Calculated properties

* ordered Ge₀.₂₅Si₀.₇₅O₂ in C2, ε_biax = +1% in the (001) plane: GLLB-SC mean electron effective mass 0.73 m_e
* titanium molybdenum nitride Ti₂MoN₃ in P3̄m1: SevenNet-0 (machine-learned potential) lowest optical phonon at the zone centre (negative if imaginary) 96.91 cm⁻¹
* ordered W₀.₅Mo₀.₅ in C2/m, +0.5% strain applied along the [010] axis: PBEsol lattice constant a 5.429 Å, lattice constant b 17.85 Å, lattice constant c 2.722 Å, density 14.95 g/cm³, mean distance to the nearest neighbour 2.714 Å, shortest distance from W to its first shell of neighbours 2.715 Å
* Ga-In compound GaIn₂ in P3̄m1: r2SCAN volume 23.6 Å³/atom